Computed values

beta-Ga2O3 [C2/m], Zn on Ga's site next to interstitial H, charge +1, spin 1/2, on the Ga site with 4 O at a mean 1.84 Å, about C1 symmetry, nucleus: Ga with 6 O at 1.92 to 2.06 Å, 2.04 Å from the atom with the most spin by PBEsol on HSE06 geometries (remark: the sign means little, as η is near 1) → C_Q(⁶⁹Ga) 10.5 MHz
amorphous SiO2 capped with amorphous HfO2, Hf atom (bonded to 5 O at 1.95 to 2.42 Å and 1 F at 2.17 Å; bonded to the added F; 0.7 Å into the amorphous HfO2 from the interface) at an O vacancy with added F (charge +1; 1.2 Å into the amorphous HfO2 from the interface) in a stack by PBEsol ΔSCF on HSE06 geometries (remark: atoms' shifts narrowly missed their lab check; one small model of the interface; includes a wider rearrangement of the stack; the frozen core made Hf's shifts 21% too large in test molecules) → XPS binding-energy shift of Hf 4f from the same atom's defect-free value 0.49 eV, Hf 4f core-level shift in the initial-state approximation, with respect to the same atom in the absence of the defect 0.42 eV, ΔE_B^final(Hf 4f), screening term only, vs. the same atom without the defect 0.07 eV
monolayer WS2, etch step F2(g) → 2 F (together on 1 S) (F2 breaking its F-F bond), 1.39 nm² surface cell by r²SCAN+rVV10 → zero-point term in the energy of reaction, referenced to the separated reactants 0.05 eV
subsurface interstitial S under the Si-terminated NiSi2(111) surface, 2.0 S atoms/nm², most stable site up to 2.58 Å deep by rev-vdW-DF2 (remark: a host atom moved far off its site; metastable, as a structure with a displaced host atom lies lower) → maximum host-atom displacement 1.45 Å, host strain energy E_strain 3.47 eV
baddeleyite-type HfO2, Lu-Ti pair (Lu(Hf)–Ti(Hf)), charge +1, spin 1, about C1 symmetry, nucleus: O with 1 Ti at 2.08 Å and 2 Hf at 2.23 to 2.27 Å, with the most spin by r²SCAN on HSE06 geometries (remark: in a test radical the isotropic part was over 25% off the all-electron value) → isotropic hyperfine parameter a for ¹⁷O -43.4 MHz, anisotropic ¹⁷O hyperfine coupling constant b (A∥ = a + 2b) -53.5 MHz
initially bare β-Si3N4(10-10), after replacing 3.0 N per nm² by 3 Br each, removal of one surface atom as SiBr4(g), 1.32 nm² cell by rev-vdW-DF2//r²SCAN+rVV10 (remark: not checked against measurements; a rebuilt layer, which a real surface needn't reach; an upper bound; this coverage is unstable against its neighbours, or a lower structure was missed) → lowest-energy removal cost among the sites examined, any ligands taken off the surface 5.52 eV
H-covered Si(001)-2×1, strained by −3.0% in its plane, neutral S atom on Si's site, 2.22 nm² cell by r²SCAN+rVV10 (remark: a carrier lies partly on the slab's underside; a state is metallic, and so sensitive to the k-mesh) → change in the cell's outward dipole (with S in the top atomic layer, without that site's H, from the slab with S in the ninth atomic layer) 0.52 e Å
Al on In's site near the interface of amorphous Al2O3 on bixbyite In2O3(001), 1.1 Å into the bixbyite In2O3 from interface 1 by HSE06 (remark: one site in one model; involves a charge at which the stack's own anions bond to each other; this method missed its lab check) → E(+2/+1) − E_V in bixbyite In2O3 0.77 eV
HfO2/SiO2 on Si0.75Ge0.25(001) strained to Si, O atom (bonded to 2 Si at 1.61 to 1.63 Å with an angle of 143°; 4.8 Å from the defect's centre; 1.1 Å into the amorphous SiO2 from the Si0.75Ge0.25/SiO2 interface at the channel's upper face) at a Si vacancy with added 3 H (charge 0; spin moment 1 μB; 2.9 Å into the Si0.75Ge0.25 from the Si0.75Ge0.25/SiO2 interface at the channel's upper face) in a stack by PBEsol ΔSCF on HSE06 geometries (remark: atoms' shifts narrowly missed their lab check; one small model of the interface; the alloy is an ordered stand-in) → O 1s core-level shift in the initial-state approximation, with respect to the same atom in the absence of the defect 0.00 eV, ΔE_B^final(O 1s), screening term only, vs. the same atom without the defect 0.01 eV
monoclinic (P21/c) Hf0.5Zr0.5O2 with Mg on 6.25% of the cation sites and Nb on 12.5% of the cation sites, stress-free, one quasi-random Hf13Zr13Nb4Mg2O64 cell by HSE06 on r²SCAN+rVV10 geometries (remark: not checked against measurements) → computed band-gap energy (counting any defect levels) 4.57 eV
a single Re adatom on Pd(111) by PBEsol (remark: functionals disagree on its spin) → shortest distance to an Pd atom at the transition state of the lowest-barrier hop 2.29 Å, adatom height at the transition state of the easiest hop, relative to the clean surface's outermost atom 1.48 Å, Bader charge in the transition state (TS) of the easiest hop 0.52 e, abs(m_s) of the adatom from Hirshfeld partitioning, saddle point of the lowest-barrier hop 1.44 μ_B
amorphous InGaZnO4 cooled from the melt at 3 K/ps, O atom (neighbours Zn at 1.89 Å (which has 5 O), Zn at 1.94 Å (4 O), Zn at 1.99 Å (5 O), Zn at 2.10 Å (5 O)), melt-quench model no. 5, without defects, 1 eV smearing, energy calibration from the experimental ZnO peak position by LAK with a full core hole on r²SCAN geometries (remark: not checked against measurements; a learned potential made the glass) → X-ray absorption cross-section σ at O K-edge peak 1 of 2 1.23 Mb, maximum cross-section σ_max of O K-edge absorption peak 2 of 2 0.63 Mb
OH-terminated 4H-SiC(0001), one OH per outermost Si atom, ordered monolayer of the aminosilane C16H37NSi (O-H* + R-SiMe2(NMe2) → O-SiMe2R* + HNMe2, R = dodecyl) by rev-vdW-DF2 (remark: this kind of calculation missed its lab check; on the hexagonally stacked one of this polytype's two terraces; at one density or more, the reference surface relaxed to a lower form) → surface coverage that minimizes the energy per molecule (out of 2.04, 2.44 and 3.05) 2.04 molecules/nm²
InN, substitutional Bi impurity at the In site by DD-RSH-CAM (remark: this charge state isn't settled) → nearest-neighbour distance d_NN of Bi (neighbour: N), charge +2 2.12 Å, off-center displacement of Bi (charge state +2) 0.01 Å
gaseous SiH2ClI, name: chloroiodosilane by binary-encounter-Bethe (BEB) theory on G0W0 levels//ωB97X-D3(BJ) (remark: not checked against measurements) → total electron-impact ionization cross section Q_ion(12 eV) 0.687 Å², total electron-impact ionization cross section Q_ion(15 eV) 2.64 Å², total electron-impact ionization cross section Q_ion(20 eV) 5.94 Å², total electron-impact ionization cross section Q_ion(30 eV) 10.0 Å², total electron-impact ionization cross section Q_ion(50 eV) 12.5 Å², total electron-impact ionization cross section Q_ion(70 eV) 12.6 Å²
SiO2(101) (α-cristobalite, 4.9 single silanols/nm²), band of the antisymmetric C-H stretch of CH2 bonded to C and O (3 modes per cell) at the reacting site after the step O-H* + Hf(OEt)4 → O-Hf(OEt)3* + EtOH, cell area 1.6 nm² by r²SCAN+rVV10 (remark: such values missed their lab check in r2SCAN+rVV10; the product may have lower forms) → intensity-weighted ⟨ν̃_harm⟩ 3018 cm-1, anharmonic vibrational frequency in the Morse approximation 2885 cm-1, vibrational wavenumber in the harmonic approximation with hydrogen exchanged for deuterium 2242 cm-1
(0001)-oriented hexagonal La2O3 with a hydroxylated surface carrying 10.0 OH sites per nm², O atom (in C4H13HfN2O; bonded to H and Hf; accepting an H bond from O) of the adsorbed product of the step O-Hf(NMe2)3* + H2O → O-Hf(NMe2)2(OH)* + HNMe2 (earlier: Hf(NMe2)4 binds at O-H and loses NMe2 as HNMe2), adsorption density 0.83 nm⁻² by HSE06 ΔSCF on r²SCAN+rVV10 geometries (remark: not checked against measurements; one of several forms of this termination; the surface is metastable, as it has a lower form; the product may have lower forms; a little less sure, as it converged slowly) → O 1s chemical shift referenced to the oxygen atom bonded to 2 H in the free H2O molecule -5.58 eV
Si52N56H16 supercell representing Si-rich amorphous SiN:H with 13 at% H, reaction Si-H + H2 → Si-H + H2 of one molecule with one Si-H bond, typical Si–H bond (1.46 Å), Si coordinated by 1 H + 2 N + 1 Si, leaving H bonded to 1 Si by transition-state theory on r²SCAN+rVV10 (remark: not checked against measurements; the glass is a bond-switching model; other bonds change too; may be several orders of magnitude too high; no tunnelling or back reaction) → base-10 logarithm of the unimolecular rate constant in s⁻¹ for reaction of the pre-reactive complex at 25 °C -32.0, log₁₀ k_eff (effective rate per bond in s⁻¹, equilibrium with 1 bar gas, 25 °C) -39.2
protonolysis reaction SiH3N(CH3)2(g) + H2O2(g) → SiH3OOH(g) + HN(CH3)2(g) by r²SCAN-D4//ωB97X-D3(BJ) → enthalpy of reaction at 298 K -34.4 kJ mol⁻¹
reaction CoCp(CO)2* → Co(CO)2* + (Cp)* on Si-terminated CoSi2(111) precovered with 6.1 I per nm², surface cell area 1.49 nm² by rev-vdW-DF2 (remark: this method missed its lab check on clean surfaces' barriers; the layer rearranges into a higher form than its reference, and a lower one may exist; the search may have missed a lower arrangement of the layer; a lower path may have been missed; only an estimate, as no saddle converged; DFT didn't follow the whole path) → activation barrier relative to the adsorbed reactant 2.02 eV, E_TS relative to the gas-phase reactant 1.49 eV
amorphous Hf2Si2O5N2, reaction Hf-N + HCl → Hf-Cl + H-N of one molecule with one Hf-N bond, at one 2.17 Å bond picked as typical, with the attacked Hf bonded to 3 N and 5 O, and the leaving N to 1 Si and 3 Hf at angles of 90°, 109° and 125° to the bond by rev-vdW-DF2 on r²SCAN+rVV10 geometries (remark: the same calculation in r2SCAN+rVV10 missed its lab check on reaction energies; a learned potential made the glass; other bonds change too; the search is unsure in glasses with a metal; the molecule falls apart with no barrier; the attacked bond doesn't fully break) → ΔE_rxn (vs. free molecule + empty glass, negative = favourable) 1.60 eV
the reaction CH3N* → CH2N* + H* on Al/Ru-terminated RuAl(110) by optB88-vdW//rev-vdW-DF2 (remark: not checked against measurements) → energy change of the surface reaction, each species adsorbed on its own -0.17 eV
surface step Zn(C2H5)(acac)* → Zn(C2H5)* + acac* on the Co(0001) surface, acac: acetylacetonate by harmonic transition-state theory on rev-vdW-DF2 (remark: this method missed its lab check on barriers; a bond is so stretched that an adsorbate may be little more than its pieces; the path may not begin at the reactant's pose; no saddle, as the path falls straight to the products) → lg(k_fwd/s⁻¹) at 200 °C 12.3, lg(k_fwd/s⁻¹) at 300 °C 12.2, lg(k_fwd/s⁻¹) at 400 °C 12.2
substitutional In on the W site in amorphous W64B20N16, mean value over the sites sampled by r²SCAN (remark: not checked against measurements; a learned potential made the glass) → energy of substitution with In and W chemical potentials taken from the bulk elements 2.35 eV